Simulation summary

VASP (PBEsol with hybrid band edges) predicts that Ge grown at 700 °C and doped with Ga to 10^19.84 cm⁻³ (remark: in holes, at the solubility limit) has a log10 of the doping limit per cm³ of 20.49.
r2SCAN predicts that interstitial H in D024 ZrPd3 (space group P63/mmc) has a binding energy of one added H atom of -0.47 eV, a volume that one added H atom takes up of 4.2 Å³ and a change of the cell's net moment with one H atom added of 0.00 μB.
Our DFT code (PBE-D4) gives Cd zeolitic imidazolate framework (position 2: H, positions 4 and 5: F) a refractive index of 1.262 and a density of 1.05 g/cm³.
r2SCAN predicts that RbIr2Si2 (space group I4/mmm) has a volume of 21.8 Å³ per atom.
r2SCAN+rVV10 predicts that the (110) surface of BaPH (space group P21/m) has an ionization potential of 3.40 eV.
PBE predicts that a (110)-oriented B2 PtAl surface has a surface energy of 0.98 J/m².
rev-vdW-DF2 predicts that Cs2BaKrO2 (space group R-3m) has a density of 4.68 g/cm³ and an energy above competing phases of 8 meV/atom.
Our DFT code (PBE-D4) gives the ZIF built from Cd nodes and linkers having Cl in positions 2, 4 and 5 a stiffness under even strain of 3.69 GPa, a static permittivity of 2.40 and a largest sphere that fits of 9.54 Å.